Calculated properties

At the PBEsol level, Cd3SnSe4 (No. 121) shows a hole effective mass mh* harmonically averaged over directions of 0.716 m₀.
At the r²SCAN level, the point defect Vac(Ga)^{×} (4-fold site) in Ca2Pd4Ga3Sb (No. 115) (simulation box of 30 atoms) shows a mean radial displacement of the defect's first coordination shell (positive outward) of 0.162 angstrom and a largest host-atom relaxation distance of 0.179 angstrom.
At the r²SCAN level, a (001)-oriented Ti4SnTe8 surface (No. 216) (d_slab = 5.6 Å) shows a computed band gap of 0.00 eV.
According to mBEEF, the point defect Pt(Au) (site 2 of 3) in Sr2Au4InSn3 (No. 21) (site fraction 1/12) has an electronic density of states near the Fermi level (within about 0.4 eV) of 0.405 states/eV per atom.
According to optPBE-vdW, a (11-20)-oriented Y4ZnC2Bi surface (No. 187) (d_slab = 9.1 Å) has a computed band gap of 0.00 eV.
According to r²SCAN, Zr3CP (No. 63) has an electronic density of states near the Fermi level (within about 0.2 eV) of 0.386 states/eV per atom.
At the MACE-MPA-0 (machine-learned potential) level, the point defect Si(In) in Sr3InO (No. 221) (site fraction 1/7) shows a substitutional energy of 0.13 eV.
At the HISS+SOC level, a (110)-oriented LiZrRhSn surface (No. 216) (d_slab = 6.8 Å) shows an electron affinity χ of 3.08 eV.
At the r²SCAN level, K2SBr3Cl3 (No. 42) (remark: doubtful) shows a hole effective mass mh* harmonically averaged over directions of 1.512 m₀.
At the r²SCAN level, Y2PtAs2 (P63mc) shows a mean atomic volume of 22.2 A^3/atom.
According to r2SCAN+SOC, hafnium diantimonide (No. 129) (remark: doubtful) has an electronic density of states near the Fermi level (within about 0.4 eV) of 0.326 states/eV per atom.
At the mBEEF level, a (010)-oriented BaWN3 surface (No. 12) (d_slab = 7.7 Å) shows an ionization potential (IP) of 3.05 eV.
According to rev-vdW-DF2, W substituting for Bi (site 1 of 2) in InBi4Te7 (P-3m1) (8.33% W) has an electronic density of states near the Fermi level (within about 0.4 eV) of 0.203 states/eV per atom.
According to PBEsol, Zr3RuLiZn (I4/mmm) has a computed band gap of 0.00 eV.
At the r2SCAN+rVV10 level, La3Ni3Ge2 (No. 63) shows a mean atomic volume of 21.8 A^3/atom.
At the PBEsol level, PbGeN6Br2 (No. 6) (remark: doubtful: the cell and its end members may not have kept one structure) shows a formation energy referenced to the P21/m phases of PbN3Br and GeN3Br of 13.51 meV/atom.
According to PET-OMat-S (machine-learned potential), Zr2AlN (No. 12) has a mean atomic volume of 16.6 A^3/atom.
At the HSE12s level, a (001)-oriented Au4Si surface (No. 20) (d_slab = 7.8 Å) (remark: doubtful) shows an E_vac − EF of 4.89 eV.
According to GW (G0W0 from r2SCAN), the point defect P(S) (site 2 of 2) in potassium hydrosulfide (No. 26) (site fraction 1/8) (remark: doubtful) has a computed largest energy gap near the Fermi level of 3.569 eV.
According to HSE06, a (110) film of Cu4Al (about 12 Å thick ({210} on the underlying cubic axes), with Ir for the outermost Cu) has an E_vac − EF of 4.65 eV.
At the optB88-vdW level, the point defect Zr(Ta) in 2H-tantalum diselenide (No. 194) (site fraction 1/8) shows an electronic density of states near the Fermi level (within about 0.4 eV) of 0.641 states/eV per atom.
At the r²SCAN level, YUBi2 (P4/mmm) shows a magnetic moment per atom of 0.73 Bohr magnetons per atom.
At the PBEsol level, a (11-20)-oriented TaV3Ga2C2 surface (No. 156) (d_slab = 7.4 Å) shows an electronic density of states near the Fermi level (within about 0.2 eV) of 0.771 states/eV per atom.
At the r2SCAN+D3(BJ) level, the point defect Zr(Hf)^{×} (site 4 of 4) in Hf4ZrSSe9 (No. 156) (simulation box of 45 atoms) shows a mean radial displacement of the defect's first coordination shell (positive outward) of 0.019 angstrom and a largest host-atom relaxation distance of 0.019 angstrom.
According to r²SCAN, BaMnGa2Ge (No. 10) has an electronic density of states near the Fermi level (within about 0.4 eV) of 0.364 states/eV per atom.
At the r²SCAN level, Rh3Ga (No. 139) shows a heat of formation of -0.35 eV/atom.
At the HSE06 level, Zn6S3Se2Te (P3m1) shows a unit-cell edge length a of 3.985 angstrom and a lattice parameter c of 19.57 angstrom.
According to r²SCAN, a (10-10)-oriented MgRh3In2 surface (No. 164) (d_slab = 11.6 Å) has an E_vac − EF of 4.32 eV.
According to HSE06, a (010)-oriented Cs2K2OsO4 surface (No. 12) (d_slab = 6.4 Å) has a surface energy of 0.35 J m⁻².
According to MACE-MPA-0 (machine-learned potential), BaSrPd2P2 (No. 164) has a heat of formation of -0.98 eV/atom.
At the HSEsol level, the (10-10) surface of SrPd2Ga (P63/mmc) (11.3 Å film) shows a computed band gap of 0.00 eV.
At the r²SCAN level, Hg8MgCdSe8Te2 (No. 5) shows an average bond length from Cd to its 4 closest atoms of 2.744 angstrom and an average bond length from Mg to its 4 closest atoms of 2.681 angstrom.